Computed values

With HSE12s+SOC, we obtain for Y4NbN5 (100) (I4) (11.2 Å film) a work function φ of 2.04 eV.
With r2SCAN, we obtain for a gold atom occupying an iridium lattice site (10-fold site) in ZrIrSn (P-62c) (1 in 12) an energy of substitution of 0.53 eV.
With HSE06, we obtain for a neutral Fe vacancy in RuFeP4 (P2/m) (24-atom cell, from the pure elements) (remark: doubtful: it includes the strain energy of another functional's geometry) a defect formation energy of 3.90 eV.
Calculations on a zirconium atom occupying a scandium lattice site (site 2 of 3) in Sc3InAl2N6 (Pm) (1 in 6) with LDA (remark: doubtful: it includes the strain energy of another functional's geometry) yield an energy of substitution of 0.80 eV.
With PBEsol, we obtain for Tl2TcFCl5 (I4mm) a ΔEf of -1.03 eV per atom.
With EAM (force field), we obtain for Co2Pt3Ni (P1) an atomic volume of 12.9 Å³ per atom.
Calculations on the (11-20) surface of SnGe3 (R-3) (15.5 Å film) with PBEsol yield a work function φ of 4.53 eV.
Calculations on a bismuth atom occupying a silicon lattice site in CsCl-type FeSi (1 in 16) with r2SCAN yield a unit cell dimension a of 2.772 angstrom, a doped-site bond distance d_avg, averaged over the 8 nearest neighbours of 2.501 angstrom and a change in average atomic volume of 4.952 %.
With optB88-vdW, we obtain for the (010) surface of BaGa2Ge2 (Cmcm) (10.7 Å film) a work function φ of 3.63 eV.
With HSE06, we obtain for Ge substituting for Bi (site 1 of 2) in KNaMg2Bi2 (P4mm) (1 in 8) a computed largest gap near EF of 0.397 eV, a computed energy of the lowest unoccupied state relative to the highest occupied state of 0.000 eV and a largest local spin magnetic moment μ_spin of 0.178 μ_B.
With r²SCAN+D3(BJ), we obtain for ordered HgSe0.75S0.25 (Pm) a mh* (harmonic average over directions) of 0.729 mₑ.
With LDA, we obtain for a neutral In vacancy (next to 1 N) in In5NP4 (I-4) (30-atom cell) (remark: doubtful) a total spin moment ms of the cell of 0.000 μ_B and a largest local spin magnetic moment μ_spin of 0.000 μ_B.